B3LYP-D4/C-PCM run on the first intermediate in the aqueous cleavage of the Ge-Si bond of Ge(OH)-Si at a corner of a ten-atom cage cut from silicon and capped with H, as on a (111) face, with Si elsewhere (a cluster model of SiGe) by OH⁻, 3 further explicit waters, etchant at 1 mol/L, associative path; at this point: adduct finished: length of the Ge–Si bond to the leaving group = 2.408 Å
B3LYP-D4/C-PCM run on first intermediate in the aqueous oxidation of the Ge-Si bond of Ge(SiH3)2(OH)-SiH3 (a cluster model of SiGe) by H2O2 with HF, 3 further explicit waters, etchant at 1 mol/L, its parts already together, multistep oxidation; at this point: with the bond whole finished: length of the Ge–Si bond to the leaving group = 2.400 Å
B3LYP-D4/C-PCM run on first transition state in the aqueous oxidation of the Ge-Si bond of GeH2F-SiH3 (a cluster model of SiGe) by H2O2, 3 further explicit waters, etchant at 1 mol/L, multistep oxidation; at this point: Si-O forms and H transfer finished: length of the Ge–Si bond to the leaving group = 2.503 Å, absolute value of the imaginary frequency = 476 cm-1
B3LYP-D4/C-PCM run on the second transition state in the aqueous oxidation of the Ge-Si bond of GeH3-SiH3 (a cluster model of SiGe) by H2O2 with NH3, 3 further explicit waters, etchant at 1 mol/L, its parts already together, multistep oxidation; at this point: Ge-O forms, Ge-Si breaks, O-O breaks and H transfer finished: length of the Ge–Si bond to the leaving group = 2.575 Å, absolute value of the imaginary frequency = 374 cm-1, forming Ge–O bond distance = 2.699 Å, ∠(forming bond, bond to LG) = 39 degrees